First-principles data

When the (110) surface plane of tetragonal Pb2Sn2S3Se (space group P4mm) (14.7 Å slab) is calculated with PET-OMat-S (machine-learned potential), the surface energy is 0.15 J m-2. We ran PBEsol on the (010) surface plane of orthorhombic Bi2SSe2 (space group Pnma) (6.1 Å slab) and found that its surface energy is 0.46 J m-2. When the (11-20) surface plane of rhombohedral CoNi3 (space group R-3m) (7.3 Å slab) is calculated with MACE-MPA-0 (machine-learned potential), the surface energy is 2.86 J m-2. We ran HSE06 on the (100) surface plane of tetragonal Rh2AgGa2 (space group P4/mbm) (10.6 Å slab) (remark: doubtful: it includes the strain energy of another functional's geometry) and found that its surface energy is 1.73 J m-2.